* amorphous indium-zinc oxide (1:2 In:Zn), O atom (bonded to 2 In and 2 Zn; 3.45 Å from the defect) at an O vacancy holding one H (charge +1; as H on metal; the missing O was bonded to 1 In and 3 Zn; nearest metals Zn at 1.7 Å, In at 1.9 Å, Zn at 2.2 Å, Zn at 2.7 Å and In at 3.3 Å): r2SCAN (remark: such values missed their lab check; a learned potential made the glass) ¹⁷O NMR quadrupolar coupling parameter C_Q -2.86 MHz, electric field gradient asymmetry parameter 0.43
* amorphous indium-gallium oxide (3:1 In:Ga), O atom (bonded to 3 In and 1 Ga; 3.94 Å from the defect) at interstitial H (charge +1; as a hydroxyl; nearest metals Ga at 2.5 Å, In at 2.5 Å, Ga at 2.7 Å, In at 2.7 Å and Ga at 3.0 Å): HSE06 on r²SCAN geometries (remark: such values missed their lab check; a learned potential made the glass; includes a lasting rearrangement of the glass) ¹⁷O NMR quadrupolar coupling parameter C_Q 2.44 MHz
* amorphous indium-gallium oxide (1:1 In:Ga), O atom (bonded to 3 In; 3.33 Å from the defect) at an O vacancy (charge 0; the missing O was bonded to 3 In and 1 Ga; nearest metals In at 1.7 Å, Ga at 1.8 Å, In at 2.2 Å, In at 2.6 Å and Ga at 3.0 Å): r2SCAN (remark: such values missed their lab check; a learned potential made the glass) ¹⁷O NMR quadrupolar coupling parameter C_Q 5.18 MHz, electric field gradient asymmetry parameter 0.58
* amorphous indium-gallium oxide (2:1 In:Ga), O atom (bonded to 2 In and 2 Ga at 1.91 to 2.42 Å), defect-free quenched configuration #4: LAK on r²SCAN geometries (remark: such values missed their lab check; a learned potential made the glass) ¹⁷O NMR quadrupolar coupling parameter C_Q 3.01 MHz
* amorphous mixed oxide of indium, gallium and zinc in the atomic proportions 3:1:1, O atom (bonded to 3 In and 1 Zn; 3.11 Å from the defect) at an O vacancy (charge +2; the missing O was bonded to 2 In and 1 Ga; nearest metals Ga at 1.8 Å, In at 2.0 Å, In at 2.5 Å, In at 3.4 Å and Zn at 3.5 Å): r2SCAN (remark: such values missed their lab check; a learned potential made the glass; includes a lasting rearrangement of the glass) ¹⁷O NMR quadrupolar coupling parameter C_Q 2.01 MHz, electric field gradient asymmetry parameter 0.55
* amorphous mixed oxide of indium, gallium and zinc in the atomic proportions 1:3:6, O atom (bonded to 3 Zn; to 4 Zn without the defect; 3.97 Å from the defect) at interstitial H (charge +1; as a hydroxyl; nearest metals Zn at 2.4 Å, Zn at 2.4 Å, Zn at 2.5 Å, Ga at 2.6 Å and Zn at 2.6 Å): r2SCAN (remark: such values missed their lab check; a learned potential made the glass) ¹⁷O NMR quadrupolar coupling parameter C_Q 2.88 MHz, electric field gradient asymmetry parameter 0.56
* amorphous In-Ga-Zn oxide (In:Ga:Zn = 2:1:1), O atom (bonded to 2 In, 1 Ga and 1 Zn; 2.57 Å from the defect) at an O vacancy holding one H (charge -1; as H on metal; the missing O was bonded to 1 In, 1 Ga and 1 Zn; nearest metals Ga at 1.5 Å, In at 1.9 Å, Zn at 2.4 Å, Ga at 3.4 Å and Ga at 3.6 Å): HSE06 on r²SCAN geometries (remark: such values missed their lab check; a learned potential made the glass; it may ionize in a larger cell; metals trap two of the electrons, and in HSE06 such forms are almost never as stable as charge +1) ¹⁷O NMR quadrupolar coupling parameter C_Q -2.51 MHz
* amorphous mixed oxide of indium, gallium and zinc in the atomic proportions 4:2:3, O atom (bonded to 2 In and 1 Zn; 3.16 Å from the defect) at an O vacancy (charge +2; the missing O was bonded to 1 In, 1 Ga and 1 Zn; nearest metals In at 2.3 Å, Zn at 2.7 Å, Zn at 2.7 Å, Ga at 3.2 Å and Ga at 3.4 Å): LAK on r²SCAN geometries (remark: such values missed their lab check; a learned potential made the glass; includes a lasting rearrangement of the glass) ¹⁷O NMR quadrupolar coupling parameter C_Q -2.95 MHz
* amorphous indium-zinc oxide (1:3 In:Zn), O atom (bonded to 4 Zn; 3.38 Å from the defect) at an O vacancy with one H 3.4 Å away (charge -1; as H on metal; the missing O was bonded to 4 Zn; the metals nearest to the vacant site are In at 1.8 Å, Zn at 1.9 Å, Zn at 1.9 Å, Zn at 2.7 Å and Zn at 3.1 Å): HSE06 on r²SCAN geometries (remark: such values missed their lab check; a learned potential made the glass; it may ionize in a larger cell; metals trap two of the electrons, and in HSE06 such forms are almost never as stable as charge +1) ¹⁷O NMR quadrupolar coupling parameter C_Q 2.69 MHz
* amorphous mixed oxide of indium, gallium and zinc in the atomic proportions 5:1:3, O atom (bonded to 1 In, 1 Ga and 1 Zn at 1.85 to 2.07 Å), defect-free quenched configuration #6: LAK on r²SCAN geometries (remark: such values missed their lab check; a learned potential made the glass) ¹⁷O NMR quadrupolar coupling parameter C_Q 3.75 MHz
* amorphous In-Ga-Zn oxide (In:Ga:Zn = 3:2:1), O atom (bonded to 2 In and 1 Ga at 1.82 to 2.14 Å), defect-free, quenched sample 3: r²SCAN with semicore states (remark: such values missed their lab check; a learned potential made the glass) ¹⁷O NMR quadrupolar coupling parameter C_Q -4.15 MHz
* amorphous In-Zn oxide (In:Zn = 5:1), O atom (bonded to 1 In and 2 Zn at 1.91 to 2.07 Å), defect-free, quenched sample 3: r²SCAN with semicore states (remark: such values missed their lab check; a learned potential made the glass) ¹⁷O NMR quadrupolar coupling parameter C_Q 4.40 MHz
* amorphous mixed oxide of indium, gallium and zinc in the atomic proportions 10:1:1, O atom (bonded to 4 In; to 3 In without the defect; 2.74 Å from the defect) at an O vacancy with one H 2.5 Å away (charge -1; as H on metal; the missing O was bonded to 2 In and 1 Ga; the metals nearest to the vacant site are In at 1.4 Å, Ga at 1.6 Å, In at 2.2 Å, In at 3.2 Å and In at 3.5 Å): LAK on r²SCAN geometries (remark: such values missed their lab check; a learned potential made the glass; metals trap two of the electrons, and in HSE06 such forms are almost never as stable as charge +1) ¹⁷O NMR quadrupolar coupling parameter C_Q 1.63 MHz
* amorphous In-Ga-Zn oxide (In:Ga:Zn = 5:1:6), O atom (bonded to 2 In and 2 Zn; 3.37 Å from the defect) at an O vacancy with one H 2.0 Å away (charge -1; as H on metal; the missing O was bonded to 1 In, 1 Ga and 1 Zn; the metals nearest to the vacant site are Zn at 1.6 Å, Ga at 1.7 Å, In at 2.3 Å, Zn at 3.4 Å and In at 3.4 Å): r2SCAN (remark: such values missed their lab check; a learned potential made the glass; it may ionize in a larger cell; metals trap two of the electrons, and in HSE06 such forms are almost never as stable as charge +1; the sign means little, as η is near 1) ¹⁷O NMR quadrupolar coupling parameter C_Q 3.32 MHz, electric field gradient asymmetry parameter 0.92
* amorphous gallium-zinc oxide (5:1 Ga:Zn), O atom (bonded to 2 Ga and 1 Zn; 3.39 Å from the defect) at an O vacancy holding one H (charge +1; as H on metal; the missing O was bonded to 3 Ga and 1 Zn; nearest metals Ga at 1.7 Å, Ga at 2.1 Å, Ga at 2.3 Å, Zn at 2.8 Å and Ga at 3.5 Å): HSE06 on r²SCAN geometries (remark: such values missed their lab check; a learned potential made the glass) ¹⁷O NMR quadrupolar coupling parameter C_Q 5.84 MHz
* non-crystalline Ga2O3, O atom (bonded to 3 Ga at 1.84 to 1.97 Å) (the higher in coupling of 2 such), defect-free quenched configuration #7: r²SCAN with semicore states (remark: such values missed their lab check; a learned potential made the glass) ¹⁷O NMR quadrupolar coupling parameter C_Q 5.73 MHz
* amorphous mixed oxide of indium, gallium and zinc in the atomic proportions 2:3:1, O atom (bonded to 1 In and 2 Ga at 1.88 to 2.15 Å), defect-free quenched configuration #3: LAK on r²SCAN geometries (remark: such values missed their lab check; a learned potential made the glass) ¹⁷O NMR quadrupolar coupling parameter C_Q 5.39 MHz
* amorphous In-Ga-Zn oxide (In:Ga:Zn = 1:4:1), O atom (bonded to 2 Ga and 1 Zn; 3.33 Å from the defect) at an O vacancy holding two H (charge +2; as one H on metal and a hydroxyl; the missing O was bonded to 2 Ga and 1 Zn; nearest metals Ga at 1.9 Å, Ga at 2.2 Å, Zn at 2.6 Å, Ga at 3.0 Å and Ga at 3.6 Å): r2SCAN (remark: such values missed their lab check; a learned potential made the glass) ¹⁷O NMR quadrupolar coupling parameter C_Q 5.79 MHz, electric field gradient asymmetry parameter 0.52
* amorphous mixed oxide of indium, gallium and zinc in the atomic proportions 1:2:1, O atom (bonded to 2 In and 1 Ga; 2.96 Å from the defect) at an O vacancy with one H 3.9 Å away (charge -1; as H on metal; the missing O was bonded to 1 In, 2 Ga and 1 Zn; the metals nearest to the vacant site are Ga at 1.8 Å, In at 2.0 Å, In at 2.2 Å, Zn at 2.5 Å and In at 3.2 Å): LAK on r²SCAN geometries (remark: such values missed their lab check; a learned potential made the glass; the structure isn't a minimum in HSE06; metals trap two of the electrons, and in HSE06 such forms are almost never as stable as charge +1) ¹⁷O NMR quadrupolar coupling parameter C_Q 3.48 MHz
* amorphous In-Ga-Zn oxide (In:Ga:Zn = 1:1:4), O atom (bonded to 1 In and 3 Zn at 1.96 to 2.17 Å), defect-free, quenched sample 6: r²SCAN with semicore states (remark: such values missed their lab check; a learned potential made the glass; the sign means little, as η is near 1) ¹⁷O NMR quadrupolar coupling parameter C_Q -2.39 MHz
* amorphous indium-zinc oxide (1:5 In:Zn), O atom (bonded to 2 In and 2 Zn; 3.11 Å from the defect) at interstitial H (charge -1; as H on metal; nearest metals Zn at 1.6 Å, In at 1.9 Å, Zn at 2.2 Å, Zn at 3.1 Å and In at 3.2 Å): r2SCAN (remark: such values missed their lab check; a learned potential made the glass; usually not the lowest form at this charge; includes a lasting rearrangement of the glass) ¹⁷O NMR quadrupolar coupling parameter C_Q 2.25 MHz, electric field gradient asymmetry parameter 0.40
* amorphous In-Zn oxide (In:Zn = 2:1), O atom (bonded to 3 In and 1 Zn at 2.05 to 2.20 Å), defect-free, quenched sample 8: r²SCAN with semicore states (remark: such values missed their lab check; a learned potential made the glass) ¹⁷O NMR quadrupolar coupling parameter C_Q -2.27 MHz
* amorphous In-Ga oxide (In:Ga = 1:2), O atom (bonded to 2 In and 2 Ga; 2.80 Å from the defect) at an O vacancy holding one H (charge +1; as H on metal; the missing O was bonded to 2 Ga; nearest metals Ga at 1.8 Å, Ga at 2.0 Å, Ga at 2.7 Å, In at 3.3 Å and In at 3.6 Å): r2SCAN (remark: such values missed their lab check; a learned potential made the glass) ¹⁷O NMR quadrupolar coupling parameter C_Q -3.26 MHz, electric field gradient asymmetry parameter 0.64
* amorphous Ga-Zn oxide (Ga:Zn = 1:1), O atom (bonded to 3 Ga; 2.37 Å from the defect) at an O vacancy holding one H (charge -1; as H on metal; the missing O was bonded to 2 Ga and 1 Zn; nearest metals Ga at 1.4 Å, Ga at 2.0 Å, Zn at 2.0 Å, Ga at 3.3 Å and Ga at 3.5 Å): HSE06 on r²SCAN geometries (remark: such values missed their lab check; a learned potential made the glass; metals trap two of the electrons; includes a lasting rearrangement of the glass) ¹⁷O NMR quadrupolar coupling parameter C_Q 5.94 MHz
* amorphous mixed oxide of indium, gallium and zinc in the atomic proportions 2:1:3, O atom (bonded to 1 In and 2 Zn; 3.27 Å from the defect) at an O vacancy holding two H (charge +2; as one H on metal and a hydroxyl; the missing O was bonded to 3 In and 1 Zn; nearest metals In at 2.1 Å, In at 2.1 Å, Zn at 2.5 Å, In at 2.6 Å and Zn at 3.2 Å): HSE06 on r²SCAN geometries (remark: such values missed their lab check; a learned potential made the glass) ¹⁷O NMR quadrupolar coupling parameter C_Q 4.30 MHz
* amorphous mixed oxide of indium, gallium and zinc in the atomic proportions 1:1:2, O atom (bonded to 1 In, 1 Ga and 1 Zn; 3.35 Å from the defect) at interstitial H (charge -1; as a hydroxyl; nearest metals Zn at 2.4 Å, Zn at 2.5 Å, Zn at 2.6 Å, Zn at 2.7 Å and In at 2.8 Å): HSE06 on r²SCAN geometries (remark: such values missed their lab check; a learned potential made the glass; it may ionize in a larger cell; metals trap two of the electrons, and in HSE06 such forms are almost never as stable as charge +1) ¹⁷O NMR quadrupolar coupling parameter C_Q 4.60 MHz
* amorphous Ga-Zn oxide (Ga:Zn = 2:1), O atom (bonded to 2 Ga and 1 Zn; 2.68 Å from the defect) at an O vacancy (charge 0; the missing O was bonded to 3 Ga; nearest metals Ga at 1.6 Å, Ga at 1.7 Å, Zn at 3.4 Å, Zn at 3.4 Å and Ga at 3.5 Å): LAK on r²SCAN geometries (remark: such values missed their lab check; a learned potential made the glass; includes a lasting rearrangement of the glass) ¹⁷O NMR quadrupolar coupling parameter C_Q 4.72 MHz
* amorphous indium-gallium oxide (1:5 In:Ga), O atom (bonded to 3 Ga; 2.68 Å from the defect) at an O vacancy (charge +2; the missing O was bonded to 3 Ga; nearest metals Ga at 2.0 Å, Ga at 2.0 Å, Ga at 2.3 Å, Ga at 2.8 Å and Ga at 3.0 Å): HSE06 on r²SCAN geometries (remark: such values missed their lab check; a learned potential made the glass) ¹⁷O NMR quadrupolar coupling parameter C_Q 6.40 MHz
* amorphous mixed oxide of indium, gallium and zinc in the atomic proportions 3:1:2, O atom (bonded to 1 In, 1 Ga and 1 Zn; 3.49 Å from the defect) at an O vacancy (charge +2; the missing O was bonded to 1 In, 2 Ga and 1 Zn; nearest metals Zn at 2.2 Å, Ga at 2.3 Å, Ga at 2.4 Å, In at 2.5 Å and Zn at 3.4 Å): r2SCAN (remark: such values missed their lab check; a learned potential made the glass) ¹⁷O NMR quadrupolar coupling parameter C_Q 5.11 MHz, electric field gradient asymmetry parameter 0.30
* amorphous gallium-zinc oxide (1:2 Ga:Zn), O atom (bonded to 1 Ga and 3 Zn at 1.89 to 2.09 Å) (the highest in coupling of 3 such), defect-free quenched configuration #5: LAK on r²SCAN geometries (remark: such values missed their lab check; a learned potential made the glass) ¹⁷O NMR quadrupolar coupling parameter C_Q 2.90 MHz
* amorphous In2O3, O atom (bonded to 4 In; 3.08 Å from the defect) at interstitial H (charge +1; as a hydroxyl; nearest metals In at 2.5 Å, In at 2.6 Å, In at 2.7 Å, In at 2.8 Å and In at 2.9 Å): r2SCAN (remark: such values missed their lab check; a learned potential made the glass) ¹⁷O NMR quadrupolar coupling parameter C_Q 1.51 MHz, electric field gradient asymmetry parameter 0.61
* amorphous mixed oxide of indium, gallium and zinc in the atomic proportions 2:1:2, O atom (bonded to 2 In, 1 Ga and 1 Zn at 1.85 to 2.30 Å), defect-free quenched configuration #5: LAK on r²SCAN geometries (remark: such values missed their lab check; a learned potential made the glass) ¹⁷O NMR quadrupolar coupling parameter C_Q -3.31 MHz